{"compound": "InSe", "space_group": "C2/m", "system": "-1.5% (100) biaxial strain", "method": "r2SCAN+D3(BJ)", "remark": "doubtful: it relaxed to a cell whose proportions differ from the given one's by over 8%", "average volume per atom [Å3/atom]": 26.2}